First-principles data

When a neutral As vacancy (V<sub>As</sub>) (next to 3 Al and 1 Ga) in Ga<sub>5</sub>AlN<sub>4</sub>As<sub>2</sub> [P3m1] (36-atom supercell) is calculated with HSE06 (remark: doubtful), the total magnetization of the cell is 0.008 μ_B and the maximum site-projected spin moment is 0.001 μ_B.
When the (100) face of HfO<sub>2</sub> [P4<sub>2</sub>/nmc] (7.2 Å thick film) is calculated with LDA (remark: doubtful: it includes the strain energy of another functional's geometry), the surface formation energy is 1.45 J m-2.
We ran LDA on Na<sub>4</sub>MgTe<sub>2</sub>Br<sub>2</sub> [I4/mmm] and found that its theoretical E<sub>g</sub> is 0.56 eV.
We ran r2SCAN+rVV10 on Zn substituting for Sb in BiSbSeTe2 [R3m] (1 in 7) (remark: doubtful: it includes the strain energy of another functional's geometry) and found that its substitution energy E<sub>sub</sub> is 0.23 eV.
When a (100) slab of TiIrO<sub>4</sub> (t<sub>film</sub> ≈ 10 Å, surface ∥ parent {110}_tet, Se replacing the outermost O) is calculated with r²SCAN, the work function Φ is 6.06 eV.
We ran PBE on a neutral Ni vacancy (Vac<sub>Ni</sub>) in VNiSi [F-43m] (24-atom supercell) and found that its average outward relaxation of the first-neighbor shell around the defect is -0.242 Å and its maximum atomic displacement in the host lattice is 0.616 Å.
We ran r²SCAN on the (110) face of chalcopyrite CdGeAs<sub>2</sub> [I-42d] (16.8 Å thick film) and found that its average nearest-neighbor distance ⟨d<sub>NN</sub>⟩ is 2.475 Å, its film thickness (nucleus to nucleus) is 15.79 Å and its shortest interatomic distance is 2.325 Å.
When Pt substituting for Li (Pt<sub>Li</sub>) in rock-salt LiCl [Fm-3m] (substituted fraction x = 1/16) is calculated with PBEsol, the total magnetization of the cell is 1 μ_B and the maximum site-projected spin moment is 0.609 μ_B.
When the (100) surface of HgMg4Te5 [I-4] (20.4 Å film) is calculated with r²SCAN, the average nearest-neighbor distance ⟨d<sub>NN</sub>⟩ is 2.770 Å, the film thickness (nucleus to nucleus) is 19.47 Å and the shortest interatomic distance is 2.722 Å.
We ran r²SCAN on the (0001) face of MoRu<sub>3</sub> [P6<sub>3</sub>/mmc] (6.5 Å thick film) and found that its work function Φ is 4.83 eV.
We ran MACE-MPA-0 (machine-learned potential) on NaCdGa<sub>2</sub> [Fm-3m] and found that its enthalpy of formation is -0.03 eV atom⁻¹.
We ran PBE on HfTiN2 [P4/nmm] and found that its V/N is 10.8 Å3/atom.